Simulation summary

## clean Cu(111) surface, surface Cu atom (bonded to 9 Cu, and to Cl of the adsorbate; level with the adsorbate-free surface's top heavy atom; one of 4 alike) beside intact adsorbed MoCl5, coverage 1.14 per nm²
r2SCAN+rVV10 results
shortest bond length Cu-Cu: 2.49 Å
longest bond length Cu-Cu: 2.56 Å
bond length Cu-Cl (to the adsorbate): 2.42 Å